Computed values

## Hg4TeS3 (space group I-42m), carriers: holes, per-atom: 0.1
r2SCAN results
superconducting Tc at 0.1 holes/atom (r2SCAN): 0.0 K
anisotropic Tc at a doping of 0.1 holes per atom (r2SCAN): 0.0 K
λ (r2SCAN, 0.1 holes/atom): 0.27
r2SCAN logarithmically averaged phonon energy ħω_log at a doping of 0.1 holes per atom: 5.6 meV

## MgNi3P2 (space group C2/m)
r2SCAN results
V/N: 12.4 Å³/atom

## Bi2OF4 (space group C2/c)
HSE06 results
theoretical minimum vertical gap between the valence and conduction bands: 5.83 eV

## ordered Mg0.75Zn0.25O (space group Pm-3m)
r2SCAN+rVV10 results
shear modulus μ: 121 GPa
Young's modulus: 296 GPa

## BaCuBi (space group P63/mmc), wavelength: 555, thickness: 200
PBEsol results
R(555 nm): 44 %
plasmonic quality factor −ε1/ε2 at 555 nm: 0.00
CIELAB lightness: 72.5
color coordinate a*: 6
colour coordinate b*: 8
chroma √(a*² + b*²): 10

## ZrIrSn (space group P-62m)
r2SCAN results
ΔHf: -0.81 eV atom⁻¹

## Mg2SnF6 (space group P-31m)
HSE06 results
theoretical energy band gap: 5.45 eV

## Li4Mg (space group R-3m)
r2SCAN results
ΔHf: -0.01 eV atom⁻¹

## MnNi4Al3 (space group Im-3m)
r2SCAN results
magnetization M: 0.00 μB per atom

## CuMnO2 (space group C2/m)
Boltzmann equation in r2SCAN+U results
remark: without scattering by spins
ratio of κph along the most conductive direction to that along the least conductive (300 K, Boltzmann equation, r²SCAN+U): 2.99
minimum over directions of the lattice thermal conductivity κl at 300 K from Boltzmann transport using r2SCAN with a Hubbard U correction: 10.43 W m⁻¹ K⁻¹
r2SCAN+U BTE lattice thermal conductivity κ_lat at 300 K, averaged over x, y and z: 23.55 W m⁻¹ K⁻¹
κl,avg at T = 300 K and grain size d = 20 nm from r²SCAN+U: 7.48 W m⁻¹ K⁻¹

## SmIrSb (space group Pnma), gap: HSE06, wavelength: 193, period: 100, width: 30, height: 150
Meep, on r2SCAN+rVV10 results
ER of the wire-grid polarizer (WGP) at 193 nm: 26.2 dB
wire-grid transmittance T at λ = 193 nm: 29 %

## HgCd2Se2S (space group Cmc21)
HSE06 results
theoretical energy band gap: 1.20 eV

## Ag2ZnBr2Cl2 (space group C2)
r2SCAN results
clamped-ion permittivity ε∞ computed with the r2SCAN functional: 3.66

## Rb2WO4 (space group C2/m)
r2SCAN results
crystal density: 4.86 g/cm³
energy above the convex hull of competing phases: -122 meV/atom
cohesive energy (E_coh): 5.34 eV atom⁻¹

## Mn3Ir (20-21) (space group P63/mmc)
r2SCAN results
work function Φ: 4.42 eV

## Mg3MnO4 (space group I4/mmm)
harmonic phonons (r2SCAN+U, with PBEsol+U's Born charges) results
minimum Γ-point optical phonon frequency using r2SCAN with a Hubbard U correction (imaginary modes negative): 225 cm-1
average phonon frequency (r2SCAN+U): 358 cm-1
E_ZPE (r²SCAN+U): 66.7 meV/atom
highest r2SCAN+U phonon frequency: 661 cm-1
harmonic volumetric heat capacity at 298 K (r2SCAN+U): 3.276 MJ/(m³·K)

## 4H-SiC (space group P63mc)
r2SCAN results
κ_lat along the a axis at 300 K from the phonon Boltzmann equation in r2SCAN: 429.60 W m⁻¹ K⁻¹
b-axis κl at T = 300 K obtained by solving the BTE with the r²SCAN functional: 429.60 W m⁻¹ K⁻¹
κL,c(300 K) from DFT (r2SCAN) + phonon BTE: 341.73 W m⁻¹ K⁻¹
Λ50 at 300 K (phonon BTE, r2SCAN): 726.6 nm
directionally averaged lattice thermal conductivity κl at 300 K for a monoisotopic composition (Peierls–Boltzmann equation, r2SCAN): 451.45 W m⁻¹ K⁻¹
proportion of heat-carrying phonon scattering due to four-phonon interactions in an r2SCAN BTE calculation at 300 K: 1.1 %
expt.: thermal conductivity 4.8 W/(cm K), or 480 W/(m K) (4H, single crystal, 5e+15 carriers per cm³, in the basal plane, 298 K, n-type, steady-state temperature difference), thermal conductivity 345 W/(m K) (4H, single crystal, along c, 300 K, semi-insulating)

## ScCuGa5 (space group P4/mmm)
linear response in r2SCAN results
λep (r2SCAN): 0.61

## CaCu2O4 (space group I41/a)
derived from AMSET without the carriers' screening of phonons (r2SCAN's bands fitted to HSE06's, with spin-orbit coupling), and from the phonons' Boltzmann equation (r2SCAN+U) results
figure of merit zT at 600 K and optimal electron doping, with κl scaled from its 300 K value: 0.058

## Ga2GeO5 (space group Pnnm)
HSE06 results
a-axis lattice thermal conductivity at 300 K (BTE, HSE06): 3.08 W m⁻¹ K⁻¹
HSE06-BTE κl ∥ b at 300 K: 4.52 W m⁻¹ K⁻¹
component of the lattice thermal conductivity tensor along c at 300 K (DFT-HSE06, BTE): 5.30 W m⁻¹ K⁻¹
thermal-conductivity-weighted median phonon mean free path at 300 K from HSE06 BTE calculations: 35.3 nm
isotopically pure mean κL at 300 K (HSE06, BTE): 4.33 W m⁻¹ K⁻¹
HSE06-BTE ratio of four-phonon to total scattering for heat-conducting modes at T = 300 K: 12.7 %

## PbFeO(BO3) (space group Pnma)
r2SCAN+U results
phonon mean free path at 50% cumulative lattice thermal conductivity at 300 K (BTE, r2SCAN+U): 36.6 nm
four-phonon contribution to the total scattering rate of heat-carrying phonons at 300 K (BTE, r2SCAN+U): 8.1 %

## orthorhombic perovskite LaScO3, wavelength: 589
HSE06 results
589 nm refractive index calculated with the HSE06 hybrid functional: 2.05
Δn at 589 nm (HSE06 bands): 0.034

## CaCd2 (space group Imma)
r2SCAN results
ΔHf: -0.38 eV atom⁻¹

## zinc blende CdTe
r2SCAN with the gap of HSE06, with independent particles results
film extinction coefficient at 193 nm: 1.95
refractive index n of the film at 193 nm: 2.01
layer thickness d (OD = 3, λ = 193 nm): 54 nm

## Zn2TaN3 (space group Cmc21)
G0W0 from r2SCAN (with r2SCAN's spin-orbit coupling added) results
theoretical lowest direct energy gap at the G0W0 level including spin–orbit interaction: 3.69 eV
theoretical ΔEg (direct minus fundamental, SOC-corrected G0W0): 0.09 eV

## CaMgS2 (space group R-3m)
HSE06 results
theoretical energy band gap: 3.79 eV

## Sc6Se5S (space group C2/m)
r2SCAN results
shear modulus μ: 51 GPa
Young's modulus: 128 GPa

## CaGdPd2As2 (space group Pmn21), (011) surface
r2SCAN results
surface energy σ: 0.93 J/m2

## Y4ZnGa3 (space group Imm2)
r2SCAN results
crystal density: 5.49 g/cm³
energy above the convex hull of competing phases: 12 meV/atom
cohesive energy (E_coh): 3.98 eV atom⁻¹
total density of states (TDOS) at EF: 0.57 per eV per atom

## CdAlSbTe (space group Pca21)
r2SCAN results
ε_inf: 8.71
min. optical phonon freq. (Γ point): 35 cm-1
frequency of the highest phonon mode: 327 cm-1

## NpBi3 (space group I4/mmm)
r2SCAN results
chroma √(a*² + b*²): 4
CIELAB lightness: 81
color coordinate a*: 4
colour coordinate b*: 1
plasma energy (minimum over polarisation directions): 4.15 eV
ωp,mid/ωp,max (principal values): 0.87

## Hf9Cr4Fe (space group P63/mmc)
r2SCAN results
ΔHf: 0.03 eV atom⁻¹